Simulation summary

With r2SCAN + T-matrix and Boltzmann transport, we obtain for Be on B's site in zinc-blende BP (space group F-43m) (charge -1, no free-carrier scattering, 1e20 defects/cm³) (remark: this method missed its lab check on dopants that give free carriers) a lattice contribution to the thermal conductivity at 200 K of 598 W/mK, a lattice contribution to the thermal conductivity at 400 K of 247 W/mK and a lattice contribution to the thermal conductivity at 600 K of 159 W/mK.
Calculations on substitutional lanthanum on the boron site in cubic boron nitride (charge state 0, 1×10²⁰ defects per cm³) with PBEsol (partly with r2SCAN force constants) + T-matrix and Boltzmann transport (remark: the same calculation in r2SCAN missed its lab check; from a small supercell, whose images affect the defect strongly) yield a lattice contribution to the thermal conductivity at 200 K of 303 W/mK, a lattice contribution to the thermal conductivity at 400 K of 246 W/mK and a lattice contribution to the thermal conductivity at 600 K of 220 W/mK.
With HSE06 (partly with r2SCAN force constants) + T-matrix and Boltzmann transport, we obtain for substitutional copper on the silicon site in 3C-silicon carbide (neutral charge state, spin moment 3 μB, defect density 1×10²⁰ cm⁻³) (remark: the same calculation in r2SCAN missed its lab check; leaves out scattering by the defect's spin or reorientation; may not be converged in the phonon mesh; from a small supercell, whose images affect the defect strongly) a lattice contribution to the thermal conductivity at 200 K of 351 W/mK, a lattice contribution to the thermal conductivity at 400 K of 188 W/mK and a lattice contribution to the thermal conductivity at 600 K of 134 W/mK.
Calculations on substitutional cobalt in silicon (charge state +1, free-carrier scattering neglected, defect concentration 1 × 10²⁰ cm⁻³) with PBEsol (partly with r2SCAN force constants) + T-matrix and Boltzmann transport (remark: the same calculation in r2SCAN missed its lab check on dopants that give free carriers; from a small supercell, whose images affect the defect strongly; sensitive to a small gap between the defect's levels) yield a lattice contribution to the thermal conductivity at 200 K of 112 W/mK, a lattice contribution to the thermal conductivity at 400 K of 56.5 W/mK and a lattice contribution to the thermal conductivity at 600 K of 38.6 W/mK.
Calculations on substitutional carbon on the aluminum site in B3 aluminum phosphide (charge state +1, free-carrier scattering neglected, defect concentration 1 × 10²⁰ cm⁻³) with PBEsol (partly with r2SCAN force constants) + T-matrix and Boltzmann transport (remark: the same calculation in r2SCAN missed its lab check on dopants that give free carriers; the defect's scattering is probably a little low) yield a lattice contribution to the thermal conductivity at 200 K of 83.8 W/mK, a lattice contribution to the thermal conductivity at 400 K of 40.6 W/mK and a lattice contribution to the thermal conductivity at 600 K of 27.2 W/mK.
With r2SCAN + T-matrix and Boltzmann transport, we obtain for F on C's site in C (space group Fd-3m) (charge +2, 1 unpaired electron, no free-carrier scattering, 1e20 defects/cm³) (remark: this method missed its lab check on dopants that give free carriers; leaves out scattering by the defect's spin or reorientation) a lattice contribution to the thermal conductivity at 200 K of 1230 W/mK, a lattice contribution to the thermal conductivity at 400 K of 505 W/mK and a lattice contribution to the thermal conductivity at 600 K of 417 W/mK.
With HSE06 (partly with r2SCAN force constants) + T-matrix and Boltzmann transport, we obtain for substitutional chromium on the gallium site in monoclinic gallium(III) oxide (octahedral Ga position, charge q = 0, spin moment 3 μB, defect density 1e20 cm⁻³, isotropic average) (remark: the same calculation in r2SCAN missed its lab check; leaves out scattering by the defect's spin or reorientation) a lattice contribution to the thermal conductivity at 200 K of 26.4 W/mK, a lattice contribution to the thermal conductivity at 400 K of 11.4 W/mK and a lattice contribution to the thermal conductivity at 600 K of 7.44 W/mK.
Calculations on substitutional carbon on the magnesium site in magnesium oxide (1E20 defects/cm3 of charge +2, C relaxes away from the ideal site, phonon scattering by carriers not included) with r2SCAN + T-matrix and Boltzmann transport (remark: this method missed its lab check on dopants that give free carriers; the defect's scattering is probably a little low) yield a lattice contribution to the thermal conductivity at 200 K of 51.8 W/mK, a lattice contribution to the thermal conductivity at 400 K of 28.1 W/mK and a lattice contribution to the thermal conductivity at 600 K of 19.3 W/mK.
With PBEsol (partly with r2SCAN force constants) + T-matrix and Boltzmann transport, we obtain for Ca on Ge's site in diamond-cubic Ge (space group Fd-3m) (charge -2, Ca relaxed off the site, like an interstitial beside a vacancy, no free-carrier scattering, 1e20 defects/cm³) (remark: the same calculation in r2SCAN missed its lab check on dopants that give free carriers; from a small supercell, whose images affect the defect strongly; the host's gap nearly or wholly closes in this functional; rough, as an atom is too loosely held to be harmonic; sensitive to a small gap between the defect's levels) a lattice contribution to the thermal conductivity at 200 K of 24.7 W/mK, a lattice contribution to the thermal conductivity at 400 K of 15.5 W/mK and a lattice contribution to the thermal conductivity at 600 K of 11.4 W/mK.
With PBEsol (partly with r2SCAN force constants) + T-matrix and Boltzmann transport, we obtain for substitutional niobium on the tin site in rutile tin dioxide (direction-averaged, q = +1, n_def = 1e20 cm⁻³, carrier-phonon scattering not included) (remark: the same calculation in r2SCAN missed its lab check on dopants that give free carriers; the defect's scattering is probably a little low; the change in the bonds probably reaches beyond the atoms calculated) a lattice contribution to the thermal conductivity at 200 K of 52.1 W/mK, a lattice contribution to the thermal conductivity at 400 K of 24.3 W/mK and a lattice contribution to the thermal conductivity at 600 K of 15.7 W/mK.
Calculations on Ta on Hf's site in monoclinic HfO2 (space group P21/c) (charge +1, no free-carrier scattering, 1e20 defects/cm³, averaged over directions) with HSE06 (partly with r2SCAN force constants) + T-matrix and Boltzmann transport (remark: the same calculation in r2SCAN missed its lab check on dopants that give free carriers; the defect's scattering is probably a little low; the change in the bonds probably reaches beyond the atoms calculated; the host's anharmonic force constants fit less well than usual) yield a lattice contribution to the thermal conductivity at 200 K of 20.9 W/mK, a lattice contribution to the thermal conductivity at 400 K of 9.37 W/mK and a lattice contribution to the thermal conductivity at 600 K of 6.26 W/mK.
With HSE06 (partly with r2SCAN force constants) + T-matrix and Boltzmann transport, we obtain for substitutional gold on the gallium site in indium gallium zinc oxide (space group R3m) (ordered supercell, charge state 0, 1E+20 defects/cc, isotropic average) (remark: the same calculation in r2SCAN missed its lab check; the real, disordered material conducts heat much less well) a lattice contribution to the thermal conductivity at 200 K of 27.2 W/mK, a lattice contribution to the thermal conductivity at 400 K of 13.3 W/mK and a lattice contribution to the thermal conductivity at 600 K of 9.02 W/mK.
Calculations on substitutional ruthenium on the aluminum site in aluminum arsenide (charge state +1, free-carrier scattering neglected, defect concentration 1 × 10²⁰ cm⁻³) with HSE06 (partly with r2SCAN force constants) + T-matrix and Boltzmann transport (remark: the same calculation in r2SCAN missed its lab check on dopants that give free carriers; the defect's scattering is probably a little low) yield a lattice contribution to the thermal conductivity at 200 K of 62.3 W/mK, a lattice contribution to the thermal conductivity at 400 K of 35.8 W/mK and a lattice contribution to the thermal conductivity at 600 K of 25.4 W/mK.
Calculations on Sn on Ga's site in zinc-blende GaAs (space group F-43m) (charge +1, no free-carrier scattering, 1e20 defects/cm³) with HSE06 (partly with r2SCAN force constants) + T-matrix and Boltzmann transport (remark: the same calculation in r2SCAN missed its lab check on dopants that give free carriers; the defect's scattering is probably a little low) yield a lattice contribution to the thermal conductivity at 200 K of 55.4 W/mK, a lattice contribution to the thermal conductivity at 400 K of 28.0 W/mK and a lattice contribution to the thermal conductivity at 600 K of 18.4 W/mK.
With r2SCAN + T-matrix and Boltzmann transport, we obtain for substitutional lithium on the aluminum site in aluminum nitride (direction-averaged, q = -2, n_def = 1e20 cm⁻³, carrier-phonon scattering not included) (remark: this method missed its lab check on dopants that give free carriers; the defect's scattering is probably a little low) a lattice contribution to the thermal conductivity at 200 K of 367 W/mK, a lattice contribution to the thermal conductivity at 400 K of 162 W/mK and a lattice contribution to the thermal conductivity at 600 K of 106 W/mK.
Calculations on an interstitial aluminum atom in beta-silicon nitride (direction-averaged, q = +3, n_def = 1e20 cm⁻³, carrier-phonon scattering not included) with r2SCAN + T-matrix and Boltzmann transport (remark: this method missed its lab check on dopants that give free carriers; the defect's scattering is probably a little low; this method makes the pure crystal's conductivity far too high) yield a lattice contribution to the thermal conductivity at 200 K of 170 W/mK, a lattice contribution to the thermal conductivity at 400 K of 87.0 W/mK and a lattice contribution to the thermal conductivity at 600 K of 59.1 W/mK.